formula, symmetry, system, functional, heat of solution of boron on the carbon sublattice [eV], ΔH_sol(B on C site) at saturation [eV], change in supercell volume on replacing one carbon atom with boron [Å^3]
orthorhombic Ti3VC4, Cmmm, B at infinite dilution, r²SCAN, 0.61, 1.31, 2.0
Hf4NbC5, R-3m, dilute B solute, r²SCAN, 0.21, 0.90, 2.3
rock-salt TiC, Fm-3m, dilute B solute, r²SCAN, 0.29, 1.45, 2.4
rock-salt niobium(IV) carbide, Fm-3m, B at infinite dilution, r²SCAN, -0.01, 0.57, 1.8